Computed values

With harmonic transition-state theory on RPBE//rev-vdW-DF2, we obtain for the reaction NiCp(NO)* → Ni(NO)* + (Cp)* on Al/Ni-terminated NiAl(110) precovered with 4.3 C2H5 per nm² (0.94 nm² cell) (remark: the layer rearranges into a higher form than its reference, and a lower one may exist; a lower path may have been missed; only an estimate, as no saddle converged; may be too fast, as any rise to the separated fragments isn't counted; the reactant is unbound in this method, so this means little) a base-10 logarithm of the forward reaction rate constant in s⁻¹ at 200 °C of -7.5, a base-10 logarithm of the forward reaction rate constant in s⁻¹ at 300 °C of -3.7 and a base-10 logarithm of the forward reaction rate constant in s⁻¹ at 400 °C of -1.0.

With rev-vdW-DF2, we obtain for an interstitial F atom in the subsurface layers of the Ni/Si-terminated NiSi(010) slab (axes b < a < c, weakest-bound F of an adlayer of 10.4 atoms/nm² (6 per cell) moved into its most stable site no more than 2.15 Å below the surface, other F atoms left on the surface) (remark: a whole plane shifted sideways, so it may depend on the slab's size; metastable, as a structure with a displaced host atom lies lower) a perpendicular height of fluorine measured from the outermost atoms of the clean surface of -2.06 Å, a minimum F–Si interatomic distance of 1.72 Å, a minimum F–Ni interatomic distance of 2.13 Å, a shortest distance from this fluorine atom to another fluorine atom of the layer of 4.50 Å and a Bader effective charge of F of -0.89 e.

Calculations on randomly placed Si vacancies in ScSi (Cmcm) (6.2 per 100 lattice sites, or 12% of the Si sites, begun with parallel moments) with DFT-PBEsol (remark: from only two cells; relaxed without spin) yield a mean absolute local magnetic moment of 0.00 μ_B and a maximum magnitude of the on-site magnetic moment of 0.06 μ_B.

With r2SCAN+rVV10, we obtain for the band of the O-H stretch of OH bonded to Si (2 modes per cell) at the reacting site after the step Hf-O-H* + HfCl4 → Hf-O-HfCl3* + HCl (earlier: HfCl4 binds at O-H and loses Cl as HCl, then H2O replaces the grafted group's Cl with OH, releasing HCl (three times)) on α-cristobalite SiO2(101) with 4.9 single silanols per nm² (1.6 nm² cell) (remark: the product may have lower forms) an average bond length for the stretching mode of 0.963 Å and a Cartesian interatomic force constant along the bond of 49.5 eV/Å².

With optB86b-vdW on r2SCAN geometries, we obtain for the point defect La_{Si} in TiSi (titanium monosilicide) (Pnma) (chemical potentials bounded by the elemental phases or spontaneous vacancy formation, competing compounds not considered) (remark: not checked against measurements) a La impurity formation energy in the Ti-rich limit, referenced to bulk La of 3.27 eV and a La impurity formation energy in the Si-rich limit, referenced to bulk La of 4.81 eV.

With r2SCAN+rVV10, we obtain for the etch step (*Ge)GeHF2 + H2O(g) → *GeH + GeHF2(OH)(g) (H2O breaking the last Ge-Ge back bond) on Ge(111), with one H on each top Ge atom (1.25 nm² cell) a μ_⊥(TS) − μ_⊥(initial surface) per cell, positive toward the vacuum of 0.42 e Å, a Hirshfeld partial charge on the reacting oxygen in the transition state of -0.17 e, a Hirshfeld partial charge on the reacting hydrogen in the transition state of 0.06 e and a change in supercell dipole along the outward surface normal, from the pre-reaction surface to the post-reaction surface free of gaseous products of 0.27 e Å.

With DFT-PBEsol, we obtain for rs-BaO (16-f.u. supercell, 1 Ba replaced with Mg) (under stress-free conditions) (remark: not checked against measurements) an energy relative to 0.937 rock-salt BaO + 0.063 rock-salt MgO of 90.4 meV per formula unit.

With r2SCAN with semicore states, we obtain for an O atom (bonded to 1 In and 2 Ga at 1.86 to 2.32 Å) in amorphous ternary oxide containing indium and gallium in a mole ratio of 1 to 2 (no defects, quench #6) (remark: such values missed their lab check; a learned potential made the glass) a ¹⁷O quadrupolar coupling constant C_Q of -4.67 MHz.

With LAK on r2SCAN geometries, we obtain for an O atom (bonded to 3 In; 3.43 Å from the defect) at an O vacancy with one H 2.5 Å away (charge -1; as H on metal; the missing O was bonded to 4 In; the metals nearest to the vacant site are In at 1.9 Å, In at 2.0 Å, In at 2.0 Å, In at 2.4 Å and In at 3.7 Å) in amorphous In-Ga-Zn oxide (In:Ga:Zn = 4:1:1) (remark: such values missed their lab check; a learned potential made the glass; the structure isn't a minimum in HSE06; it may ionize in a larger cell; metals trap two of the electrons, and in HSE06 such forms are almost never as stable as charge +1; includes a lasting rearrangement of the glass) a ¹⁷O quadrupolar coupling constant C_Q of 5.82 MHz.

Calculations on a Sr_{Zr}-F_{O} pair in baddeleyite (zirconium oxide) (q = 0, S = 1/2, 3-fold coordinated O site with a mean Zr–O distance of 2.09 Å, approximate C1 symmetry) with r2SCAN on HSE06 geometries (remark: this charge is never the stable one) yield a sum of F atomic spin populations of 0.00 electrons, a sum of O atomic spin populations of 1.01 electrons, a sum of Sr atomic spin populations of 0.02 electrons and a sum of Zr atomic spin populations of -0.03 electrons.

With PBEsol ΔSCF on r2SCAN+rVV10 geometries, we obtain for a surface Co atom (bonded to 9 Co, and to N of the adsorbate; 0.3 Å above the adsorbate-free surface's top heavy atom) beside intact adsorbed NMe3 on uncovered (0001) face of cobalt (adsorbate coverage of 1.19 per nm²) (remark: its lab check passed, but had no case like this; its calibration, in a metal, may not carry over; about the mean of a spin-split line) a BE(Co 2p3/2) relative to the Fermi edge with single-line experimental calibration of 778.20 eV.

With CCSD(T)//ωB97X-D3(BJ), we obtain for gaseous MgCp(NCO) (name: (cyclopentadienyl)(isocyanato)magnesium) (remark: not checked against measurements) a vertical ionization energy of 9.38 eV, an AIE of 8.93 eV, an adiabatic electron affinity (AEA) of 0.43 eV and a vertical electron detachment energy of the anion of 1.30 eV.

With LAK ΔSCF on r2SCAN geometries, we obtain for an added Al atom (bonded to 5 O at 1.82 to 2.10 Å and 1 N at 2.32 Å; 2.4 Å into the monoclinic ZrO2(010) from the electrode's outer plane) at Al on Zr's site (2.4 Å into the monoclinic ZrO2(010) from the electrode's outer plane) in a stack of m-phase ZrO2(010) film between TiN(001) contacts (remark: atoms' shifts narrowly missed their lab check; one small model of the interface; the stack has a lower, rebuilt form; includes a wider rearrangement of the stack; the stack's own moments are left out; the oxide's binding energies are probably too high) an Al 2p XPS peak position in binding energy (E_F = 0, calibrated to one measured peak) of 75.11 eV.

Calculations on B migration by the interstitial mechanism in Ta2C (P-3m1) with DFT-r2SCAN (remark: not checked against measurements; a lower path may have been missed) yield a migration barrier for 3D diffusion without ZPE correction of 3.79 eV and a 3D migration energy barrier E_m with zero-point correction of 3.78 eV.

With DFT-PBEsol, we obtain for Rh2Si (Pnma) (Co2Si-type structure, axes b < a < c, in tension along [010], other stresses relaxed) (remark: not checked against measurements; in r2SCAN an instability sets in before the peak) an ε_eng at peak tensile stress of 15.7 %.

With optB88-vdW on rev-vdW-DF2 geometries, we obtain for an ordered monolayer of the amine C10H6F17N (R-NH2 → RNH2*, R = 1H,1H,2H,2H-perfluorodecyl) on bare AlN(10-10) surface (2.16 × 10¹⁴ molecules/cm², 1 per cell) (remark: this kind of calculation missed its lab check; such changes were mostly too negative; protons moved, so the layer isn't quite the equation's product) a work function shift ΔΦ on coating (vacuum-level step, excluding band bending) of -0.89 eV.